Computed values

PBEsol ΔSCF on r2SCAN+rVV10 geometries run on hexagonal La₂O₃(0001) hydroxylated to 10.0 OH groups/nm², C atom (in CHO2; bonded to H and 2 O) of the adsorbed product of the step OH* + HCOOH → O2CH* + H2O, 0.83 nm⁻² coverage (remark: not checked against measurements; one of several forms of this termination; the surface is metastable, as it has a lower form; the product may have lower forms; a little less sure, as it converged slowly) finished: core-level C 1s binding-energy shift (relative to C bonded to H and 2 O in gaseous HCOOH) = -3.13 eV
HSE06 ΔSCF on r2SCAN+rVV10 geometries run on bare (0001) face of beta-Si₃N₄, C atom (bonded to H and 2 C, and to Si of the surface) of intact adsorbed Ru(EtCp)2, 0.67 nm⁻² coverage (remark: not checked against measurements; the surface is metastable, as it has a lower form; partly dissociated, with a bond stretched by over 18%) finished: core-level C 1s binding-energy shift (relative to C bonded to H, 2 C and Ru in gaseous Ru(EtCp)2, 1.43, 1.43 and 2.18 Å from its heavy neighbours) = -0.24 eV
r2SCAN ΔSCF on HSE06 geometries run on 4H-SiC with SiO₂ films on its polar faces, C atom (bonded to 4 Si at 1.77 to 1.87 Å; 2.8 Å from the defect's centre; 1.6 Å into the 4H-SiC from the interface at the Si face (0001) of 4H-SiC) at interstitial H (charge +1; 1.1 Å into the amorphous SiO2 from the interface at the Si face (0001) of 4H-SiC) in a stack (remark: atoms' shifts narrowly missed their lab check; one small model of the interface) finished: core-level C 1s binding-energy shift (relative to the same atom without the defect) = 1.58 eV
HSE06 ΔSCF on r2SCAN+rVV10 geometries run on (101) surface of α-cristobalite SiO₂ with a single-silanol density of 4.9 nm⁻², C atom (in a molecule with no bond to the surface; bonded to 3 H and C; one of 2 alike) of intact adsorbed acetylacetone (enol), 0.61 nm⁻² coverage (remark: not checked against measurements) finished: core-level C 1s binding-energy shift (relative to C bonded to 3 H and C in gaseous Hacac, a mean over 2 such atoms) = -0.18 eV
r2SCAN ΔSCF on r2SCAN+rVV10 geometries run on uncovered (110) face of tungsten, C atom (in C6H14N; bonded to 3 H and C; one of 4 alike) of the adsorbed product of the step SiH3(NiPr2) → SiH3* + NiPr2*, 0.88 nm⁻² coverage (remark: not checked against measurements; the product may have lower forms) finished: core-level C 1s binding-energy shift (relative to C bonded to 3 H and C in gaseous SiH3(NiPr2), after adding the adsorbate-free surface's work function) = -0.83 eV, initial-state part of the C 1s shift (relative to C bonded to 3 H and C in gaseous SiH3(NiPr2), after adding the adsorbate-free surface's work function) = 1.33 eV, final-state (screening) part of the C 1s shift (relative to C bonded to 3 H and C in gaseous SiH3(NiPr2), after adding the adsorbate-free surface's work function) = -2.16 eV
HSE06 ΔSCF on r2SCAN+rVV10 geometries run on Si(100)-(2×1), with one F on each dimer atom, C atom (bonded to 3 H and Al; C-Al 1.95 Å) of intact adsorbed AlMe3, coverage 0.85 per nm² (remark: not checked against measurements; at best metastable, as a reacted form is lower) finished: core-level C 1s binding-energy shift (relative to C bonded to 3 H and Al in gaseous AlMe3) = -1.02 eV
RPBE ΔSCF on r2SCAN+rVV10 geometries run on clean RuAl(110), C atom (bonded to 3 H and N; one of 8 alike) of intact adsorbed Zr(NMe2)4, 1.00 nm⁻² coverage (remark: not checked against measurements) finished: core-level C 1s binding-energy shift (relative to C bonded to 3 H and N in gaseous Zr(NMe2)4, a mean over 8 such atoms, after adding the adsorbate-free surface's work function) = -0.80 eV
r2SCAN ΔSCF on r2SCAN+rVV10 geometries run on clean wz-ZnO(10-10) surface, C atom (in C2H6In; bonded to 3 H and In; one of 2 alike) of the adsorbed product of the step InMe3 → InMe2* + Me*, 0.75 nm⁻² coverage (remark: not checked against measurements; the product may have lower forms) finished: core-level C 1s binding-energy shift (relative to C bonded to 3 H and In in gaseous InMe3) = -0.31 eV, initial-state part of the C 1s shift (relative to C bonded to 3 H and In in gaseous InMe3) = 0.98 eV, final-state (screening) part of the C 1s shift (relative to C bonded to 3 H and In in gaseous InMe3) = -1.29 eV
PBEsol ΔSCF on r2SCAN+rVV10 geometries run on hydroxylated (001) face of anatase-phase TiO₂ bearing 4.7 terminal OH groups per square nanometer, C atom (bonded to 2 N, and to Ti of the surface) of intact adsorbed 1,3-dimethylimidazol-2-ylidene, 0.78 nm⁻² coverage (remark: not checked against measurements; the real surface's full reconstruction is left out; at best metastable, as a reacted form is lower) finished: core-level C 1s binding-energy shift (relative to C bonded to 2 N in gaseous IMe) = 0.89 eV
r2SCAN ΔSCF on r2SCAN+rVV10 geometries run on uncovered (110) face of molybdenum, C atom (in C4H12N2Ti; bonded to 3 H and N; C-N 1.46 Å; one of 3 alike) of the adsorbed product of the step Ti(NMe2)3* → Ti(NMe2)2* + NMe2* (earlier: Ti(NMe2)4 dissociates at its bond to NMe2), 0.89 nm⁻² coverage (remark: not checked against measurements; the product may have lower forms) finished: core-level C 1s binding-energy shift (relative to C bonded to 3 H and N in gaseous Ti(NMe2)4, a mean over 8 such atoms, after adding the adsorbate-free surface's work function) = -0.64 eV, initial-state part of the C 1s shift (relative to C bonded to 3 H and N in gaseous Ti(NMe2)4, a mean over 8 such atoms, after adding the adsorbate-free surface's work function) = 1.79 eV, final-state (screening) part of the C 1s shift (relative to C bonded to 3 H and N in gaseous Ti(NMe2)4, a mean over 8 such atoms, after adding the adsorbate-free surface's work function) = -2.43 eV
r2SCAN ΔSCF on r2SCAN+rVV10 geometries run on bare Si0.5Ge0.5(100), with buckled dimers (p(2×2)), C atom (in C4H10AlO; bonded to 3 H and Al) of reacted AlMe2(OiPr) (split into C4H10AlO (on Ge and Si) and CH3 (on Si)), coverage 0.82 per nm² (remark: not checked against measurements; one random arrangement of the alloy; other products may be lower) finished: core-level C 1s binding-energy shift (relative to C bonded to 3 H and Al in gaseous AlMe2(OiPr)) = -0.71 eV, initial-state part of the C 1s shift (relative to C bonded to 3 H and Al in gaseous AlMe2(OiPr)) = 1.32 eV, final-state (screening) part of the C 1s shift (relative to C bonded to 3 H and Al in gaseous AlMe2(OiPr)) = -2.03 eV
r2SCAN ΔSCF on r2SCAN+rVV10 geometries run on bare Pt(111), C atom (bonded to 3 H and C) of intact adsorbed EtOH, coverage 0.94 per nm² (remark: not checked against measurements) finished: core-level C 1s binding-energy shift (relative to C bonded to 3 H and C in gaseous EtOH, after adding the adsorbate-free surface's work function) = -0.89 eV, initial-state part of the C 1s shift (relative to C bonded to 3 H and C in gaseous EtOH, after adding the adsorbate-free surface's work function) = 1.30 eV, final-state (screening) part of the C 1s shift (relative to C bonded to 3 H and C in gaseous EtOH, after adding the adsorbate-free surface's work function) = -2.19 eV